Simulation summary

* gas-phase ion-pair formation e⁻ + HfCl(NMe2) → HfCl⁻ + NMe2⁺ (rearranged) + e⁻: ωB97M-V//ωB97X-D3(BJ) (remark: not checked against measurements; the spin-orbit correction may lower a closed shell slightly too much) thermochemical reaction threshold ΔE(0 K) 9.46 eV
* the gas-phase dissociative electron attachment e⁻ + PdH(hfac) → Pd(hfac)⁻ + H, hfac: hexafluoroacetylacetonato: B2GP-PLYP-D3(BJ)//ωB97X-D3(BJ) (remark: not checked against measurements) thermochemical reaction threshold ΔE(0 K) 0.18 eV
* gas-phase dissociative ionization e⁻ + AsMe2Ph → AsMePh⁺ + CH3 + 2 e⁻: CCSD(T)//ωB97X-D3(BJ) (remark: not checked against measurements) thermochemical reaction threshold ΔE(0 K) 9.90 eV
* the gas-phase dissociative ionization e⁻ + TiCl3(dmae) → TiCl3 + dmae⁺ (rearranged) + 2 e⁻, dmae: 2-dimethylaminoethoxo: ωB97M-V//ωB97X-D3(BJ) (remark: not checked against measurements) thermochemical reaction threshold ΔE(0 K) 8.92 eV
* the gas-phase dissociative electron attachment e⁻ + CoCp(py) → CoCp⁻ + pyridine, py: pyridine: r2SCAN-D4//ωB97X-D3(BJ) (remark: not checked against measurements; a structure keeps a stray imaginary mode) thermochemical reaction threshold ΔE(0 K) 0.82 eV
* gas-phase dissociative ionization e⁻ + Si(NMe2)3 → Si(NMe2)2 + NMe2⁺ (rearranged) + 2 e⁻: PBE0-D3(BJ)//ωB97X-D3(BJ) (remark: not checked against measurements) thermochemical reaction threshold ΔE(0 K) 7.93 eV
* gas-phase dissociative electron attachment e⁻ + Fe(CO)3(thf) → Fe(CO)2(thf)⁻ + CO, thf: tetrahydrofuran: PBE0-D3(BJ)//ωB97X-D3(BJ) (remark: not checked against measurements; a ground state's spin is unsure) thermochemical reaction threshold ΔE(0 K) 1.33 eV
* the gas-phase dissociative electron attachment e⁻ + SnF(hmds) → Sn(hmds) + F⁻, hmds: bis(trimethylsilyl)amido: r2SCAN-D4//ωB97X-D3(BJ) (remark: not checked against measurements) thermochemical reaction threshold ΔE(0 K) 2.00 eV
* the gas-phase dissociative ionization e⁻ + FeH(CO)3 → Fe(CO)3 + H⁺ + 2 e⁻: CCSD(T)//ωB97X-D3(BJ) (remark: not checked against measurements; some of this molecule's thresholds have a large triples correction; spin-contaminated) thermochemical reaction threshold ΔE(0 K) 16.31 eV
* gas-phase dissociative electron attachment e⁻ + Y(NH2)(OEt)2 → Y(OEt)2 + NH2⁻: ωB97M-V//ωB97X-D3(BJ) (remark: not checked against measurements) thermochemical reaction threshold ΔE(0 K) 3.43 eV
* gas-phase electron-impact dissociative ionization CHF2CF2CHF2 + e⁻ → F⁺ + CHF2CF2CHF + 2e⁻, parent molecule: 1,1,2,2,3,3-hexafluoropropane: CCSD(T)//ωB97X-D3(BJ) thermochemical reaction threshold ΔE(0 K) 22.34 eV
* the gas-phase ion-pair formation e⁻ + SbMe2Ph → SbMePh⁺ + CH3⁻ + e⁻: r2SCAN-D4//ωB97X-D3(BJ) (remark: not checked against measurements) thermochemical reaction threshold ΔE(0 K) 9.43 eV